crystal & space group & functional & result \\
\hline
Cu6InGe & Pmm2 & r2SCAN & volume 13.1 Å³/atom \\
FrGa3Cl8 & C2/m & HSE06 & calculated least direct gap 5.17 eV; calculated band gap with spin-orbit coupling 5.06 eV; calculated least direct gap with spin-orbit coupling 5.17 eV \\
CuGeF$_{6}$ & P2$_{1}$/c, #14 & r2SCAN & hole mass (at 5° from [10−1]) 6.1 m_e; hole mass (along b) 20 m_e; hole mass (at 22° from the normal to the bc plane) 40 m_e \\
LiTbCu$_{2}$P$_{2}$ & P$\bar{3}$m1, #164 & r2SCAN & formation energy -0.92 eV/atom \\